RPBE//rev-vdW-DF2 run on Ir(acac)(CO)2 adsorbed on Ir(211) precovered with 7.7 O per nm², 1.82 nm² cell, acac: acetylacetonate (remark: the same calculation in rev-vdW-DF2 missed its lab check on clean surfaces; an adsorbed state may be short-lived; it may split as it lands) finished: E_ads (negative if bound) = 1.96 eV, adsorption energy difference from the bare surface (positive if weaker) = 3.93 eV
HSE06 on r²SCAN geometries run on amorphous oxide of Ga and Zn in the atomic ratio 1:5, O atom (bonded to 1 Ga and 2 Zn; 3.76 Å from the defect) at interstitial H (charge +1; as a hydroxyl; nearest metals Zn at 2.5 Å, Zn at 2.5 Å, Ga at 2.7 Å, Zn at 2.9 Å and Zn at 3.3 Å) (remark: such values missed their lab check; a learned potential made the glass) finished: ¹⁷O QCC (C_Q) = 4.59 MHz
LDA on r²SCAN+rVV10 geometries run on isolated slab with 6 metal-atom layers built from bulk ferroelectric Pca21 HfO2 in the (001) orientation, polar c axis, 1×2 cell, 2 OH⁻ on the P+ face and 2 H⁺ on the P− face, 2 Lu_Hf + 1 V_O per 52 Å² cell, Lu in the outermost cation layer of the P− face (remark: not checked against measurements) finished: solution energy of lutetium for host + bixbyite Lu2O3 → Lu-doped host + monoclinic HfO2 = -0.340 eV per Lu
r²SCAN+rVV10 run on Si0.5Ge0.5(100)-(2×1), with one H on each dimer atom, etch step (*Si)2(*SiH)Ge(OH) + H2O(g) + H2O(g) → (*Si)2Ge(OH)2 + *SiH2 + H2O(g) (H2O breaking the Ge-Si dimer bond, with a second H2O as the proton's relay), at the Ge that starts bonded to O at 1.81, Si at 2.40, Si at 2.41 and Si at 2.46 Å, whose 2.46 Å bond breaks, 1.22 nm² cell (remark: its k-points omit Γ, so the gap may be too wide; one random arrangement of the alloy; the saddle may be that of another motion) finished: calculated gap between the highest occupied and lowest unoccupied levels of the thin slab at the TS, including surface states = 1.56 eV